Simulation summary

Formula & Symmetry & Method & Result \\
\hline
ThOF$_{2}$ & P6$_{3}$/mmc, #194 & r2SCAN+rVV10 & computed minimum direct energy gap 5.64 eV \\
arsenopyrite-type RuSbS & - & hybrid DFT (HSE06) & computed minimum direct energy gap 1.72 eV \\
Sr$_{3}$CdTa$_{8}$O$_{24}$ & P2, #3 & hybrid DFT (HSE06) & computed minimum direct energy gap 6.04 eV; computed band gap including spin-orbit coupling 5.93 eV; density 7.67 g/cm^3; ΔE vs. competing phases 35 meV atom⁻¹ \\
Cs$_{2}$KRhBr$_{6}$ & P2$_{1}$/c, #14 & DFT (PBE) & computed minimum direct energy gap 1.36 eV \\
K$_{2}$PtBi$_{2}$ & Cmcm, #63 & r2SCANh & computed minimum direct energy gap 0.45 eV; density 6.84 g/cm^3 \\
MnFe2TiO6 & R3 & r2SCAN+U & computed minimum direct energy gap 1.92 eV \\
Cs$_{6}$AuSbTe & P2$_{1}$2$_{1}$2$_{1}$, #19 & hybrid DFT (HSE06) & computed minimum direct energy gap 0.86 eV \\
Rb$_{5}$KO$_{3}$ & Amm2, #38 & hybrid DFT (HSE06) & computed minimum direct energy gap 3.03 eV \\